Calculated properties

clean TiN(100) vs. a-SiO₂ with 4.1 OH/nm², initial uptake of MoOCl4 after the inhibitor butylphosphonic acid (100 Pa; a full layer wherever it stays), p_precursor = 10 Pa by transition-state theory on rev-vdW-DF2//r2SCAN+rVV10 (no better than guessing on published processes) (remark: this method missed its lab check on sticking probabilities; first steps on ideal surfaces, not a film's selectivity; one patch of a glass that a learned potential made; the slab has a lower form; this approach missed its lab check on selectivity; uptake on SiO2 is rough; uptake on TiN(100) is rough) => orders of magnitude in uptake-rate ratio, TiN(100) over SiO₂, at 250 °C -49.1, orders of magnitude in uptake-rate ratio, TiN(100) over SiO₂, at 400 °C -38.6, orders of magnitude in uptake-rate ratio, TiN(100) over SiO₂, at 550 °C -31.9